Simulation summary

β-silicon carbide, Ta_i center, charge +3, no free-carrier scattering, 1e20 defects/cm³; r2SCAN + T-matrix and Boltzmann transport (remark: this method missed its lab check on dopants that give free carriers; the defect's scattering is probably a little low; may not be converged in the phonon mesh); drop in κ_lat at T = 300 K 77 %; defect-induced thermal resistivity at 300 K 6.8 m K/kW
Li3In2 (No. 166), r2SCAN structure; HSE06 + Boltzmann transport with a constant mean free path (remark: not checked against measurements); [ρ(B) − ρ(0)]/ρ(0) (orbital, B ⊥ J, mean of three axes, Bλ = 100 T nm) 0.82 %; [ρ(B) − ρ(0)]/ρ(0) (orbital, B ⊥ J, mean of three axes, Bλ = 1000 T nm) 21 %; ordinary (orbital) longitudinal magnetoresistance averaged over three axes at a field–mean-free-path product of 100 T nm 0.38 %; ordinary (orbital) longitudinal magnetoresistance averaged over three axes at a field–mean-free-path product of 1000 T nm 16 %
gaseous CuCl(vtms), name: chloro(vinyltrimethylsilane)copper; PBE0-D3(BJ)//ωB97X-D3(BJ) (remark: not checked against measurements; the double hybrid and the other functionals disagree); ionisation energy (vertical) 9.03 eV; adiabatic IP (cation undergoes rearrangement) 8.60 eV
m-hafnium oxide, Na_Hf center, charge -3, no free-carrier scattering, 1e20 defects/cm³, 300 K, relaxation-time approximation; PBEsol (partly with r2SCAN force constants) + T-matrix and Boltzmann transport (remark: the same calculation in r2SCAN missed its lab check on dopants that give free carriers; the defect's scattering is probably a little low; the host's anharmonic force constants fit less well than usual); frequency up to which the spectral thermal conductivity integrates to 50% of κ_lat 2.1 THz; phonon mean free path at 50% cumulative thermal conductivity 37 nm
chlorine at the [1-10] tilt Σ11 (113) symmetric coincidence-site-lattice grain boundary in FCC Cu, one solute atom per 0.85 nm²; r2SCAN (remark: this method missed its lab check); segregation energy at the preferred site with respect to the substitutional position in bulk Cu (negative = exothermic) -0.51 eV
Ru (0001), bare, inhibitor layer of aniline (bound by aniline → C6H6N* + ½ H2), 1.57 nm² cell, 0.6 molecules per nm²; r2SCAN+rVV10; mean N–Ru bond distance between adsorbate and surface 2.11 Å; mean C–Ru bond distance between adsorbate and surface 2.30 Å; average Bader charge on each molecule's largest adsorbed fragment -0.60 e; change in the cell's dipole moment from the uninhibited surface (positive if its positive end points outward) 0.53 e Å
amorphous MoO3 with 4.1 OH per nm² (a model of molybdenum's native oxide), HfCl4 adsorbed on a full inhibitor layer of (dimethylamino)trimethylsilane (bound by SiMe3(NMe2) + H* → SiC3H9* + C2H7N; 2.7 per nm²), less one molecule per cell,, 1.46 nm² cell, gas at 10 Pa; transition-state theory on ωB97M-V//r2SCAN+rVV10 (remark: not checked against measurements; one patch of a glass that a learned potential made; with estimated vibrations); log10 θ_eq of the intact molecule at 250 °C, neglecting reactions -1.5
w-aluminum nitride, Sc_Al center, neutral, 1e20 defects/cm³, averaged over directions; r2SCAN + T-matrix and Boltzmann transport (remark: this method missed its lab check); lattice thermal conductivity (LTC) at T = 200 K 320 W/mK; lattice thermal conductivity (LTC) at T = 400 K 148 W/mK; lattice thermal conductivity (LTC) at T = 600 K 98.7 W/mK
Ag(111) with a terrace Br coverage of 3.5 nm⁻², etch step *AgBr + *Br → AgBr2(g) (the Ag is an adatom, and takes Br from the terrace), 1.15 nm² cell; r2SCAN+rVV10 (remark: not checked against measurements; another form of the site takes a further ligand with no barrier); ΔE_rxn before desorption of the products -0.05 eV; reaction energy to the most stable adsorbed product state found -0.32 eV
cubic boron arsenide (No. 216), H_i center, neutral, 1 unpaired electron; HSE06 (remark: from a small supercell, whose images affect the defect strongly; rough, as an atom is too loosely held to be harmonic); bond-stretching force constant k between H and its nearest B neighbor 14.9 eV/Å²; bond-stretching force constant k between H and its nearest As neighbor 3.1 eV/Å²; radial force constant k_r between H and each of the 2nd to 4th closest neighbouring As atoms 1.4 eV/Å²
InGaZnO4 (amorphous), O atom (bonded to 1 Ga and 2 Zn; 2.69 Å from the defect) at interstitial H (charge -1; as a hydroxyl; nearest metals Zn at 2.6 Å, Zn at 2.7 Å, In at 2.7 Å, In at 2.9 Å and Zn at 3.4 Å); r2SCAN (remark: such values missed their lab check; a learned potential made the glass; it may ionize in a larger cell; metals trap two of the electrons, and in HSE06 such forms are almost never as stable as charge +1); ¹⁷O QCC (C_Q) 3.93 MHz; quadrupolar asymmetry 0.26
wet-etch step in which HF and H3O⁺ in water jointly break the Si-O bond of the SiO2 cluster model SiF3-OSiH3, 3 further explicit waters, etchant at 1 mol/L, its parts already together, associative path; PBE0-D3(BJ)/SMD//B3LYP-D4 (remark: this method missed its lab check); Gibbs free energy of association of the separated reactants into the reactant complex at 25 °C 29.5 kJ/mol; Gibbs free energy difference ΔG at 25 °C of transition state 1 (Si-F formation accompanied by H transfer) with respect to the sum of the isolated reactants 43.3 kJ/mol; G_rel of the 1st intermediate (adduct, T = 25 °C, referenced to separated reactants) 28.4 kJ/mol; Gibbs energy ΔG of transition state 2 (transfer of hydrogen) relative to the infinitely separated reactants at 25 °C 40.1 kJ/mol; Gibbs energy ΔG of the 2nd intermediate (addition complex) relative to the infinitely separated reactants at 25 °C 38.2 kJ/mol; ΔG(TS3, Si–O cleavage) vs. separated reactants at 25 °C 54.6 kJ/mol
H/Si0.5Ge0.5(100)-(2×1) (two H per dimer, one on each atom), reaction Ge-H* + aniline → Ge-NHPh* + H2, 1.22 nm² cell; ωB97M-V//r2SCAN+rVV10 (remark: not checked against measurements; one random arrangement of the alloy); reaction energy including product desorption, relative to the separated reactants -0.07 eV
β-Si3N4(0001) with NH2 and NH coverages of 6.0 and 6.0 nm⁻², band of the twist of NH2 bonded to two Si (one mode per cell) at the reacting site after the step N-MoCl4* + NH3 → N-MoCl3(NH2)* + HCl (earlier: MoCl5 binds at N-H and loses Cl as HCl; one surface proton had also moved), 1.5 nm² cell; r2SCAN+rVV10 (remark: the product may have lower forms); weight of the assigned motion in the band 78 %
vacuum-separated ZrO2 (100) slab containing 7 cation layers and constructed from the monoclinic structure (space group P21/c), bare; PBEsol on r2SCAN+rVV10 geometries (remark: not checked against measurements); surface energy γ (mean of both faces) 1.83 J m⁻²; relative energy with the bulk monoclinic (P21/c) phase set to zero 452.4 meV per cation; size of the vacuum-level shift from one face to the other 0.25 eV
antipolar orthorhombic (Pbca) HfO2 with Ba on 3.12% of the cation sites and compensating vacancies on 1.56% of the O sites, clamped to the polar phase's (111) plane at -3% biaxial strain, in its own lowest orientation, one quasi-random Hf31BaO63 cell; r2SCAN+rVV10; Q_Bader(Ba), mean 1.52 e; Q_Bader(Hf), mean 2.72 e; Q_Bader(O), mean -1.36 e
amorphous indium-gallium oxide (2:1 In:Ga), O atom (bonded to 1 In and 2 Ga at 1.85 to 2.21 Å), defect-free, quenched sample 1; LAK on r2SCAN geometries (remark: such values missed their lab check; a learned potential made the glass); ¹⁷O QCC (C_Q) 5.19 MHz
Si0.75Ge0.25(001)/SiO2 heterostructure with the Si0.75Ge0.25 epitaxially strained to Si, O atom (bonded to 1 H at 0.96 Å and 1 Si at 1.61 Å with an angle of 121°; 5.3 Å into the amorphous SiO2 from the interface) in a stack; r2SCAN ΔSCF on HSE06 geometries (remark: atoms' shifts narrowly missed their lab check; one small model of the interface; the alloy is an ordered stand-in); core-level shift (CLS) of O 1s from its mean binding energy at interior sites of the amorphous SiO2 -0.18 eV
α-cristobalite SiO2(101) with 4.9 F per nm², etch step (*O)3SiF + HF(g) + H2O(g) → (*O)2SiF2 + *OH + H2O(g) (HF breaking the Si-O back bond, with H2O as the proton's relay), 1.63 nm² cell; HSE06-D3(BJ)//r2SCAN+rVV10 with a ωB97M-V cluster correction (remark: r2SCAN+rVV10 missed its lab check on barriers; a better way to the gas may need less; a lower path may exist); overall E_a (max. rise from any state to a later one, incl. desorption) 0.99 eV
zinc-blende BP (F-43m), F on P's site, neutral, F relaxed off the site, 1e20 defects/cm³; PBEsol (partly with r2SCAN force constants) + T-matrix and Boltzmann transport (remark: the same calculation in r2SCAN missed its lab check; from a small supercell, whose images affect the defect strongly); lattice thermal conductivity (LTC) at T = 200 K 220 W/mK; lattice thermal conductivity (LTC) at T = 400 K 106 W/mK; lattice thermal conductivity (LTC) at T = 600 K 78.0 W/mK
the second intermediate in the aqueous cleavage of the Si-O bond of Si(OSiH3)3-OSiH3 (a cluster model of SiO2) by HF2⁻, 3 further explicit waters, etchant at 1 mol/L, associative path; at this point: adduct; ωB97M-V/SMD//B3LYP-D4; bond order (Wiberg) of the Si–O linkage to the departing fragment 0.41; net atomic charge of the silicon centre from intrinsic atomic orbitals 1.90 e; IAO-derived partial atomic charge on the O being displaced -0.89 e; bond order (Wiberg) of the new Si–F linkage 0.50
amorphous Ga2O3, O atom (of a hydroxyl; neighbours Ga at 1.88 Å (which has 4 O), Ga at 1.99 Å (5 O); H at 0.983 Å; 0.98 Å from the defect) at interstitial H (charge +1; as a hydroxyl; nearest metals Ga at 2.4 Å, Ga at 2.5 Å, Ga at 2.7 Å, Ga at 3.1 Å and Ga at 3.3 Å); LAK ΔSCF on r2SCAN geometries (remark: a learned potential made the glass; includes a lasting rearrangement of the glass; without the cell's charged background, about 0.2 eV higher per unit of positive charge); O 1s core-level shift (CLS) from the mean O binding energy in the pristine film 1.37 eV
otherwise H-covered Ge(110), loss peak (mostly the Ge-H stretch of GeH bonded to three Ge) in the infrared difference spectrum (after less before, reacting groups only, field normal to the surface, 20 cm-1 line width) of the step AsH3(g) → AsH2* + H* (at two bonded surface atoms (bare Ge and bare Ge)), 1.4 nm² cell; r2SCAN+rVV10 (remark: not checked against measurements; this method's intensities are noisy on Si and Ge, and weak ones by twofold or more; the product may have lower forms); integrated IR intensity of a single line as high as the loss peak, per cell 11 km/mol
reaction FeBr2(CO)2(g) + e⁻ → FeBr(CO)2(g) + Br⁻(g); ωB97M-V//ωB97X-D3(BJ) (remark: not checked against measurements; a ground state's spin is unsure); thermodynamic threshold energy at 0 K -0.46 eV
an isolated pair of neutral N and Ge atoms, lowest electronic state found, spin-unrestricted; scalar-relativistic r2SCAN; ⟨S**2⟩ at r = 0.9 Å 0.75; ⟨S**2⟩ at r = 1 Å 0.76; ⟨S**2⟩ at r = 1.1 Å 0.76; ⟨S**2⟩ at r = 1.2 Å 0.76; ⟨S**2⟩ at r = 1.3 Å 0.76; ⟨S**2⟩ at r = 1.4 Å 0.76
MoOBr2 adsorbate on Mo3Si(110), Si-terminated; detailed balance with unit sticking on r2SCAN+rVV10//rev-vdW-DF2 (remark: the same calculation in rev-vdW-DF2 missed its lab check on binding energies); desorption rate constant at 200 °C, log10(k/s⁻¹) -24.1; desorption rate constant at 300 °C, log10(k/s⁻¹) -16.6; desorption rate constant at 400 °C, log10(k/s⁻¹) -11.4
bare Cu2O(111), ordered monolayer of the alcohol C18H38O (R-OH → RO* + H*, R = octadecyl, H* on a surface anion), 3.23 molecules per nm², 1 per cell; r2SCAN+rVV10 on rev-vdW-DF2 geometries (remark: this kind of calculation missed its lab check; such changes were mostly too negative; a non-stoichiometric surface may be more stable; protons moved, so the layer isn't quite the equation's product; includes a rearrangement of the surface); vacuum level shift ΔE_vac on coating, excluding band bending -1.96 eV
electron-attachment-induced fragmentation of vapor-phase SOF into SF⁻ and neutral O; ωB97M-V//ωB97X-D3(BJ) (remark: not checked against measurements); thermodynamic threshold energy at 0 K 3.13 eV
Al0.75Sc0.25N in the NaCl (B1) structure containing 12.5% lutetium on the metal sites, stress-free, one quasi-random Al30Sc12Lu6N48 cell; PBEsol (remark: the same calculation in r2SCAN+rVV10 missed its lab check); energy relative to the wurtzite-type (B4) structure 69.9 meV per formula unit
antipolar orthorhombic (Pbca) Hf0.25Zr0.75O2 doped with 3.12 cat.% Ce, stress-free, one quasi-random Zr24Hf7CeO64 cell; r2SCAN; shortest pseudocubic lattice parameter 5.051 Å; intermediate edge length of the pseudocubic cell 5.103 Å; pseudocubic long-axis length 5.269 Å
CH3CHCH2(ads) → CH2CHCH2(ads) + H(ads) on the Mo(110) surface; harmonic transition-state theory on rev-vdW-DF2 (remark: this method missed its lab check on barriers); log10 of the rate constant of the forward reaction in s⁻¹ at 200 °C 10.7; log10 of the rate constant of the forward reaction in s⁻¹ at 300 °C 11.0; log10 of the rate constant of the forward reaction in s⁻¹ at 400 °C 11.3; log10 of the backward rate constant in site⁻¹ s⁻¹ at 300 °C and unit coverages 4.4; common logarithm of the reaction probability per molecule striking the surface from the gas at 300 °C 0.0
solution-phase reaction HF + Ge(OH)2(OGeH3)2 → GeH3(OH) + GeF(OH)2(OGeH3) (solvent: water), undissociated molecules at 1 mol/L in pure water, no explicit solvent; PBE0-D3(BJ)/SMD//B3LYP-D4 (remark: checked against only a few measurements; the continuum hydrates HF too weakly); reaction free energy at 25 °C -23.2 kJ/mol